Calculated properties

4H phase of NdGaO$_{3}$, stress-free by r2SCAN+rVV10 (remark: not checked against measurements; the 4H hexagonal cell's phonons weren't tested) => total energy with respect to the perovskite phase 542.5 meV per formula unit
NaTaO$_{3}$ defect pyrochlore, stress-free by HSE06 on r2SCAN+rVV10 geometries (remark: not checked against measurements; the defect-pyrochlore cell's phonons weren't tested) => total energy with respect to the perovskite phase 414.5 meV per formula unit
ilmenite-type NdInO3, stress-free by GGA-PBEsol (remark: not checked against measurements; the ilmenite-type cell's phonons weren't tested) => total energy with respect to the perovskite phase 380.4 meV per formula unit
CaTiO$_{3}$ defect pyrochlore, stress-free by GGA-PBEsol (remark: not checked against measurements; the defect-pyrochlore cell's phonons weren't tested) => total energy with respect to the perovskite phase 1855.2 meV per formula unit
SrZrO$_{3}$ in the ilmenite (FeTiO3-type) structure, stress-free by HSE06 on r2SCAN+rVV10 geometries (remark: not checked against measurements; the ilmenite-type cell's phonons weren't tested) => total energy with respect to the perovskite phase 278.8 meV per formula unit
4H phase of YScO$_{3}$, stress-free by DFT-LDA (remark: not checked against measurements; the 4H hexagonal cell is probably only metastable; the 4H hexagonal cell's phonons weren't tested) => total energy with respect to the perovskite phase 501.4 meV per formula unit
ilmenite-type DyAlO3, stress-free by HSE06 on r2SCAN+rVV10 geometries (remark: not checked against measurements; the ilmenite-type cell's phonons weren't tested) => total energy with respect to the perovskite phase 916.2 meV per formula unit
4H hexagonal RbTaO3, stress-free by GGA-PBEsol (remark: not checked against measurements; the 4H hexagonal cell's phonons weren't tested) => total energy with respect to the perovskite phase 263.7 meV per formula unit
4H phase of KTaO$_{3}$, stress-free by r2SCAN+rVV10 (remark: not checked against measurements; the 4H hexagonal cell's phonons weren't tested) => total energy with respect to the perovskite phase 671.9 meV per formula unit
4H phase of LaYbO$_{3}$, stress-free by DFT-LDA (remark: not checked against measurements; the 4H hexagonal cell is probably only metastable; the 4H hexagonal cell's phonons weren't tested) => total energy with respect to the perovskite phase 660.5 meV per formula unit
BaSnO$_{3}$ defect pyrochlore, stress-free by DFT-LDA (remark: not checked against measurements; the defect-pyrochlore cell's phonons weren't tested) => total energy with respect to the perovskite phase 1362.4 meV per formula unit
4H phase of SrGeO$_{3}$, stress-free by DFT-LDA (remark: not checked against measurements; the 4H hexagonal cell's phonons weren't tested) => total energy with respect to the perovskite phase 150.4 meV per formula unit